Calculated properties

DFT (PBEsol) predicts that RuCu7 (space group Fm-3m, no. 225) has a mean density of states in a window of roughly ±0.2 eV centred on EF of 0.690 states/eV per atom, a G_VRH of 57.27 GPa, a VRH-averaged elastic modulus E of 155.8 GPa, a stiffness matrix element C11 of 221.6 GPa, a stiffness matrix element C12 of 167.3 GPa and a stiffness matrix element C44 of 93.95 GPa.

DFT (LDA) gives ordered PtS0.5Se0.5 (space group P-4m2, no. 115) (-2% uniaxial strain along [110]) a theoretical Eg (direct) of 0.177 eV.

PET-OMAD-S (machine-learned potential) predicts that ordered Hf0.5Ti0.5Mo (space group P4/mmm, no. 123) has a mean atomic volume of 17 Å³/atom.

DFT (PBEsol) predicts that Rb2LaYTe4 (space group P2/m) has a theoretical VBM–CBM gap of 1.3 eV.

r2SCAN+SOC gives VRh (space group P2/m, no. 10) (+2% biaxial strain in the (001) plane, other dimensions held) a mean density of states in a window of roughly ±0.2 eV centred on EF of 0.736 states/eV per atom, an E_strained − E_unstrained of 18.18 meV/atom and an average in-plane stress (σxx + σyy)/2 (tensile > 0) of 10.27 GPa.

r2SCAN+D3(BJ) gives Ta3MoO6 (space group R3, no. 146) an E_f of -2.2 eV/atom.

hybrid DFT (HSE06) gives TiCuZnAl (space group Pmmm, no. 47) (remark: doubtful: it relaxed to a cell whose proportions differ from the given one's by over 8%) a lowest ω_opt(Γ) (< 0 if imaginary) of 118.5 1/cm.

rev-vdW-DF2 gives zirconium trisulfide (ZrS3) (space group P21/m, no. 11) (+0.75% uniaxial strain along [100]) (remark: without LO-TO splitting) a highest phonon wavenumber at q = 0 (without LO–TO splitting) of 504 1/cm. Experimentally, unstrained ZrS3 (P21/m) has a highest zone-centre phonon of 530 cm⁻¹ (298 K, Ag mode, Raman).